DFT results

1. amorphous In-Ga-Zn-O (In:Ga:Zn = 1:4:1), O atom (neighbours Ga at 1.91 Å (which has 5 O), Ga at 1.98 Å (4 O), Ga at 1.99 Å (6 O), Zn at 2.31 Å (5 O); 2.92 Å from the defect) at an O vacancy holding one H (charge 0; as H on metal; the missing O was bonded to 2 Ga; nearest metals Ga at 1.7 Å, Ga at 2.1 Å, Ga at 2.7 Å, Zn at 2.8 Å and Zn at 3.1 Å): r²SCAN (remark: a learned potential made the glass; it may ionize in a larger cell; this form is never the stable one in HSE06) net s spin on the atom (in its PAW sphere) 0.006 electrons, net p spin on the atom (in its PAW sphere) 0.050 electrons
2. cubic BAs in F-43m, Co_i, defect charge +1, spin moment 2 μ_B, concentration 1·10²⁰ cm⁻³, neglecting scattering by free electrons and holes: HSE06 (partly with r²SCAN force constants) + T-matrix and Boltzmann transport (remark: the same calculation in r2SCAN missed its lab check on dopants that give free carriers; leaves out scattering by the defect's spin or reorientation; from a small supercell, whose images affect the defect strongly) lattice thermal conductivity at 300 K (free paths limited by boundaries to 20 nm) 17.7 W/(m K), lattice thermal conductivity at 300 K (free paths limited by boundaries to 100 nm) 43.6 W/(m K), lattice thermal conductivity at 300 K (free paths limited by boundaries to 1000 nm) 86.5 W/(m K)